Computed values

| Compound | Symmetry | Method | Formation energy per atom [eV/atom] |
|---|---|---|---|
| trigonal Ge5C3 | P3m1 | LDA | 1.12 |